At the mBEEF level, Pt3Ti3Sc2Y (Amm2) shows a DOS within ~0.4 eV of E_F of 0.897 states/eV per atom.
At the PBEsol level, CoLaC2 (Amm2) shows a DOS within ~0.4 eV of E_F of 0.456 states/eV per atom.
At the HISS level, a neutral Pt-on-Ga antisite (site 1 of 3) in Ca2Pt3InGa4 (P-4m2) (30-atom cell) shows a DOS within ~0.4 eV of E_F of 0.353 states/eV per atom.
At the r2SCAN level, As incorporated on the Ge sublattice in Ga3PtMg3Ge2 (P-62m) (16.7% As) (remark: doubtful) shows a DOS within ~0.4 eV of E_F of 0.149 states/eV per atom.
At the LDA level, Rb2AgBr3Cl (Amm2) shows a DOS within ~0.4 eV of E_F of 0.294 states/eV per atom, a shear modulus (VRH average) of 8.42 GPa, a Hill-averaged Young's modulus of 21.48 GPa and a Poisson's ratio (Voigt–Reuss–Hill average) of 0.276.
At the LDA level, Al incorporated on the Fe sublattice (15-fold site) in η-Fe5Si3 (1 in 20) shows a DOS within ~0.4 eV of E_F of 0.969 states/eV per atom, a spin polarization P close to the Fermi level of -26.48 % and a maximum spin magnetic moment on a single atom of 1.614 μ_B.
According to LDA, neutral Co on the Ir site in Al4Co3Ir (P4/mmm) (32-atom cell) (remark: doubtful: the average over energy may be far from the value at the Fermi level itself, and can even change the other way) has a DOS within ~0.4 eV of E_F of 0.452 states/eV per atom.
According to LDA, Te incorporated on the B sublattice in AlB2-type TaB2 (1 in 16) has a DOS within ~0.4 eV of E_F of 0.335 states/eV per atom.